Computed values

Compound; Symmetry; Case; Method; Result; experiment
CaCO3 (calcium carbonate); P321, trigonal; -; r2SCAN; "crystal density 2.70 g cm⁻³; energy relative to the most stable decomposition products 8 meV/atom; cohesive energy 6.07 eV atom⁻¹"; "CaCO3 (R-3c): cohesive energy 2849.3 kJ/mol, or 5.9062 eV per atom (298 K, standard enthalpy of atomisation); CaCO3 (calcite, R-3c): density 2.711 g/cm³ (X-ray density)"
SnSbTe2; R-3m, rhombohedral; spin-restricted; r2SCAN; "crystal density 6.23 g cm⁻³; cohesive energy 2.70 eV atom⁻¹; DOS at E_F 0.241 per eV per atom"; -